compound	symmetry	system	method	remark	CBM effective mass [m₀]
orthorhombic stannous oxide	Pmn2₁, No. 31	+3.6% shear strain between [001] and [010]	DFT (r2SCAN)	doubtful: the differences between the cells may be largely numerical noise or rounding	0.35